Computed values

With r²SCAN ΔSCF on r²SCAN+rVV10 geometries, we obtain for a surface Y atom (bonded to 5 O, and to S of the adsorbate; 1.5 Å below the adsorbate-free surface's top heavy atom) beside reacted EtSH (split into C2H5S (on Y) and H (on O)) on hydroxylated (111) surface of bixbyite-type Y2O3 with a bridging OH coverage of 3.1 nm⁻² (θ = 0.52 nm⁻²) (remark: its lab check passed, but had no case like this; its calibration, in a metal, may not carry over; other products may be lower; less sure for a transition metal in a compound) an Y 3d5/2 core-level binding energy (CLBE, from the surface's pre-adsorption vacuum level, aligned to one measured peak) of 160.23 eV.